Computed values

Q: What does HSE06 give for the Cd_In defect in monoclinic InAg2Se2S (Cc, no. 9) (1 out of 6)?
A: The substitution energy E_sub is 1.2 eV.

Task: estimate the PET-OMat-S (machine-learned potential) result for the P_Se defect in tetragonal Ti3Se2 (I4/mmm, no. 139) (1 out of 10) (remark: doubtful: it includes the strain energy of another functional's geometry).
Answer: substitution energy E_sub 0.6 eV

Task: estimate the optB88-vdW result for the Mo_Al defect in cubic Al2Pd (Fm-3m, no. 225) (1 out of 32) (remark: doubtful: it includes the strain energy of another functional's geometry).
Answer: substitution energy E_sub 2.8 eV

Task: estimate the GGA-PBEsol result for the Sn_In defect in tetragonal InPt6Cr (P4/mmm, no. 123) (1 out of 4).
Answer: substitution energy E_sub 0.0 eV

Q: What does GGA-PBEsol give for Hf substituting for Ti (site 2 of 2) in Th2S3-type Ti2O3 (Pnma) (1 in 16)?
A: The substitution energy E_sub is -0.2 eV.

Q: What does PET-MAD-S 1.6 (machine-learned potential) give for the Pb_Sn defect (site 3 of 4) in monoclinic Sn7Ru2La3 (P2/m, no. 10) (1 out of 14)?
A: The substitution energy E_sub is 0.5 eV.

Task: estimate the r²SCAN result for the Sn_Mo defect in double perovskite MoYBa2O6 (1 out of 4).
Answer: substitution energy E_sub 0.4 eV

Task: estimate the PET-OMAD-S (machine-learned potential) result for the Cd_Zn defect in tetragonal Zn2AuBaSi (I4mm, no. 107) (1 out of 10).
Answer: substitution energy E_sub 0.1 eV